hexagonal KGe3NbO9 (P-6c2, #188) was studied in DFT (r2SCAN), where its hydrostatic charge constant (dh) equals 0.0 pC/N, its highest piezoelectric charge constant in shear equals 1.7 pC/N and its k²_max (thickness-shear mode) equals 0.1 %.
Within DFT (r2SCAN), hexagonal Dy3WO6(BO3) (P63, #173) is found to have a hydrostatic charge constant (dh) of 2.3 pC/N, a minimum principal piezoelectric strain coefficient for a field along the polar axis of 0.5 pC/N, a highest piezoelectric charge constant in shear of 10.8 pC/N and a k²_max (thickness-shear mode) of 5.3 %.